Relaxed structures from a DFT study of the gas-phase abstraction Al(CH3CH(CH3)O)(CH3)2 + O → Al(CH3C(CH3)O)(CH3)2 + OH

They can include metastable forms and fragments. Learned potentials proposed many of the starting structures.

The products' complex (1 Al, 5 C, 13 H and 2 O atoms, triplet), relaxed in ωB97X-D3(BJ):
21
pbc="F F F"
Al 1.485 0.068 0.246
C 0.292 0.765 2.25
H -0.638 1.001 1.724
H 0.38 -0.204 2.749
H 0.944 1.582 2.573
C 1.55 1.856 -0.52
H 1.977 1.81 -1.537
H 0.548 2.306 -0.602
H 2.188 2.531 0.073
C -1.157 -0.359 -2.03
H -0.418 0.405 -2.323
H -1.011 -1.228 -2.704
H -2.165 0.044 -2.219
C -0.989 -0.752 -0.593
H 2.981 -1.519 1.15
C -2.074 -1.503 0.115
H -1.921 -1.485 1.207
H -3.066 -1.078 -0.107
H -2.09 -2.57 -0.189
O 0.282 -1.084 -0.207
O 2.9 -0.585 0.945

The reactants' complex (1 Al, 5 C, 13 H and 2 O atoms, triplet), relaxed in ωB97X-D3(BJ):
21
pbc="F F F"
Al -0.091 1.053 0.497
C 0.024 2.272 2.011
H -0.253 1.769 2.951
H -0.624 3.153 1.885
H 1.062 2.631 2.119
C -2.41 0.487 0.818
H -2.531 -0.046 -0.129
H -2.249 -0.097 1.729
H -2.836 1.49 0.905
C -0.246 -1.745 -1.375
H -1.083 -2.154 -0.787
H -0.592 -0.836 -1.898
H 0.033 -2.49 -2.138
C 0.936 -1.417 -0.467
H 1.264 -2.349 0.03
C 2.115 -0.845 -1.251
H 2.479 -1.563 -2.003
H 2.945 -0.604 -0.57
H 1.814 0.079 -1.775
O 0.547 -0.523 0.56
O -0.305 1.738 -1.113
